First-principles data

formula; space group; functional; remark; ΔE_mix vs. P4mm PtRuNi2Si2 and P4mm IrRuNi2Si2 [meV/atom]
IrNi4PtRu2Si4; I4mm, tetragonal; TPSS; doubtful: it includes the strain energy of another functional's geometry; -2.750